Calculated properties

An O atom (neighbours Ga at 2.02 Å (which has 5 O), In at 2.09 Å (5 O), In at 2.12 Å (4 O), In at 2.35 Å (6 O)) in amorphous In-Ga-Zn-O (In:Ga:Zn = 3:2:1) (defect-free quenched configuration #5, spectral broadening 1 eV, measured ZnO peak used as the energy calibration standard) was studied in LAK with a full core hole on r2SCAN geometries (remark: such values missed their lab check; a learned potential made the glass), where its X-ray absorption onset E_onset at the O K edge (0.25 Mb criterion) equals 531.83 eV, its O K-edge XAS centroid (528–548 eV) equals 538.32 eV, its energy of the 1st of 4 peaks in the oxygen K-edge X-ray absorption spectrum equals 533.3 eV, its energy position of oxygen K-edge XANES peak 2 of 4 equals 536.0 eV, its O K-edge XANES peak position (peak 3 of 4) equals 537.8 eV and its O K-edge XAS peak position (4th of 4 peaks) equals 539.3 eV.

Within rev-vdW-DF2//r2SCAN+rVV10, the reaction W(CO)5* → W(CO)4* + CO* (further dissociation; following W(CO)6 → W(CO)5* + CO*; the grafted W is bonded to three Co of the surface) on bare Co(0001) (0.84 nm² cell) (remark: not checked against measurements; the saddle may be that of another motion) is found to have a barrier height with respect to the start of the path of 0.45 eV and an energy barrier of the reverse step of 0.01 eV.

Within DD-PBE0 on HSE06 geometries, La on Al's site next to Y on Al's site in alpha-Al2O3 in R-3c (charge +1, spin 1/2, about C1 symmetry, nucleus: Al with 6 O at 1.84 to 1.97 Å, 1.87 Å from the atom with the most spin) is found to have a ²⁷Al quadrupolar coupling constant of 2.20 MHz and a Voronoi spin population of the atom of -0.005 electrons.

Mo on Nb's site in B-Nb2O5 in C2/c was studied in HSE06 (remark: less sure for a partly filled d or f shell; a charge may not be stable; the host's gap is unsure), where its E_CBM - E(0/1-) equals 0.61 eV and its E_CBM - E(1-/2-) equals 0.61 eV.